- NbTiCP (P4/mmm, tetragonal): MACE-MPA-0 (machine-learned potential) formation energy -0.55 eV per atom
- Nb$_2$TaB$_6$ (R$\bar{3}$m, rhombohedral): PBEsol transverse speed of sound in a polycrystal 5.050 km/s, elastic Debye temperature 796.3 K
- w-boron nitride, (10$\bar{1}$0) plane strained biaxially by -3.6%, remaining dimensions unchanged: GW (G₀W₀@PBE) calculated band gap 6.55 eV; vs lab value: unstrained BN (phase not stated): band gap 6.4 eV (300 K, indirect)
- TaNbMoP3 (P3m1): PBE volume 15.5 Å³ per atom